Calculated properties

crystal  space group  theory  remark  result
CoNi2Cu3Al6  Cmmm  DFT-HSE06  doubtful  Voigt–Reuss–Hill shear modulus 77.15 GPa; polycrystalline Young's modulus (Hill) 196.1 GPa; Poisson's ratio from the Hill-averaged bulk and shear moduli 0.271
intermetallic Co3AgCu3  R3m, No. 160  PET-OMat-S (machine-learned potential)  -  Voigt–Reuss–Hill shear modulus 52.35 GPa; polycrystalline Young's modulus (Hill) 140.6 GPa; elastic tensor component C11 256.9 GPa; elastic tensor component C12 122.0 GPa; elastic tensor component C13 87.43 GPa; elastic tensor component C33 243.0 GPa
inverse perovskite Ba3PbO  -  DFT-r2SCAN  -  Voigt–Reuss–Hill shear modulus 27.15 GPa; polycrystalline Young's modulus (Hill) 66.04 GPa; elastic tensor component C11 72.34 GPa; elastic tensor component C12 22.00 GPa; elastic tensor component C44 28.56 GPa; Poisson's ratio from the Hill-averaged bulk and shear moduli 0.216
LaPdGe2 (lanthanum palladium germanide)  Cmcm, No. 63  PET-OMat-S (machine-learned potential)  -  Voigt–Reuss–Hill shear modulus 33.50 GPa; polycrystalline Young's modulus (Hill) 88.77 GPa; Poisson's ratio from the Hill-averaged bulk and shear moduli 0.325; longitudinal wave speed cL in a polycrystal 4.136 km/s; isotropic aggregate VS 2.107 km/s; ΘD (elastic) 252.8 K
NbW3CoNi3Ge4  Pm, No. 6  SevenNet-0 (machine-learned potential)  -  Voigt–Reuss–Hill shear modulus 36.63 GPa; polycrystalline Young's modulus (Hill) 104.0 GPa; highest Γ-point phonon frequency of the simulation cell 261.5 cm-1; Poisson's ratio from the Hill-averaged bulk and shear moduli 0.420; longitudinal wave speed cL in a polycrystal 4.774 km/s; isotropic aggregate VS 1.774 km/s
Ag2Al6As3PTe4  Fmm2, No. 42  PET-OMat-S (machine-learned potential)  -  Voigt–Reuss–Hill shear modulus 20.95 GPa; polycrystalline Young's modulus (Hill) 55.60 GPa; highest Γ-point phonon frequency of the simulation cell 387.1 cm-1; energy relative to the composition-weighted average of AgAl3As2Te2 and AgAl3P2Te2 in their P-4m2 forms 0.756 meV atom⁻¹; Poisson's ratio from the Hill-averaged bulk and shear moduli 0.327; longitudinal wave speed cL in a polycrystal 4.294 km/s
Co2AgNi6Cu6  Fmm2  MACE-MPA-0 (machine-learned potential)  -  Voigt–Reuss–Hill shear modulus 63.90 GPa; polycrystalline Young's modulus (Hill) 169.0 GPa; highest Γ-point phonon frequency of the simulation cell 254.5 cm-1; energy relative to the composition-weighted average of CoNi2Cu2 and AgNi2Cu2 in their I4mm forms 22.71 meV atom⁻¹; Poisson's ratio from the Hill-averaged bulk and shear moduli 0.322; longitudinal wave speed cL in a polycrystal 5.209 km/s
Pd2Ni3  R-3m  MACE-MPA-0 (machine-learned potential)  -  Voigt–Reuss–Hill shear modulus 68.77 GPa; polycrystalline Young's modulus (Hill) 183.3 GPa; elastic tensor component C11 300.1 GPa; elastic tensor component C12 138.3 GPa; elastic tensor component C13 116.3 GPa; elastic tensor component C33 305.7 GPa
K2NaNbO4 (potassium sodium niobium oxide)  I-4, No. 82  DFT-PBEsol  -  Voigt–Reuss–Hill shear modulus 10.00 GPa; polycrystalline Young's modulus (Hill) 27.18 GPa; elastic tensor component C11 63.22 GPa; elastic tensor component C12 27.34 GPa; elastic tensor component C13 33.19 GPa
Sr2TiSnO6 (strontium titanium tin oxide)  Fm-3m, No. 225  rigid-ion Morse (force field)  -  Voigt–Reuss–Hill shear modulus 93.04 GPa; polycrystalline Young's modulus (Hill) 234.3 GPa; Poisson's ratio from the Hill-averaged bulk and shear moduli 0.259; longitudinal wave speed cL in a polycrystal 7.078 km/s; isotropic aggregate VS 4.037 km/s; ΘD (elastic) 572.0 K
VMo3Ga2C2 (vanadium molybdenum gallium carbide)  P3m1, No. 156  PET-MAD-S 1.6 (machine-learned potential)  -  Voigt–Reuss–Hill shear modulus 84.61 GPa; polycrystalline Young's modulus (Hill) 218.0 GPa; elastic tensor component C11 261.2 GPa; elastic tensor component C12 102.3 GPa; elastic tensor component C13 137.9 GPa; elastic tensor component C33 268.8 GPa
intermetallic Mg4PtCu  I422, No. 97  PET-OMat-S (machine-learned potential)  -  Voigt–Reuss–Hill shear modulus 27.20 GPa; polycrystalline Young's modulus (Hill) 71.63 GPa; elastic tensor component C11 90.41 GPa; elastic tensor component C12 70.62 GPa; elastic tensor component C13 35.97 GPa; elastic tensor component C33 120.5 GPa
ordered Mg0.25Zn0.5Hg0.25Te  I-4, No. 82  MACE-MPA-0+D3(BJ) (machine-learned potential)  -  Voigt–Reuss–Hill shear modulus 15.48 GPa; polycrystalline Young's modulus (Hill) 41.74 GPa; elastic tensor component C11 57.31 GPa; elastic tensor component C12 39.98 GPa; elastic tensor component C13 40.14 GPa; elastic tensor component C33 56.24 GPa
La4PdPtN4 (lanthanum palladium platinum nitride)  Cmmm, No. 65  DFT-PBEsol  -  Voigt–Reuss–Hill shear modulus 57.10 GPa; polycrystalline Young's modulus (Hill) 148.7 GPa; highest Γ-point phonon frequency of the simulation cell 559.4 cm-1; energy relative to the composition-weighted average of La2PtN2 and La2PdN2 in their I4/mmm forms -1.005 meV atom⁻¹; Poisson's ratio from the Hill-averaged bulk and shear moduli 0.302; longitudinal wave speed cL in a polycrystal 4.795 km/s
MgHfAs2  R-3m  PET-OMat-S (machine-learned potential)  -  Voigt–Reuss–Hill shear modulus 45.08 GPa; polycrystalline Young's modulus (Hill) 113.4 GPa; elastic tensor component C11 144.4 GPa; elastic tensor component C12 39.38 GPa; elastic tensor component C13 51.65 GPa; elastic tensor component C33 127.2 GPa
Ba2N2At  C2/c, No. 15  PET-MAD-S 1.6 (machine-learned potential)  -  Voigt–Reuss–Hill shear modulus 17.34 GPa; polycrystalline Young's modulus (Hill) 44.01 GPa; Poisson's ratio from the Hill-averaged bulk and shear moduli 0.269; longitudinal wave speed cL in a polycrystal 3.031 km/s; isotropic aggregate VS 1.703 km/s; ΘD (elastic) 184.8 K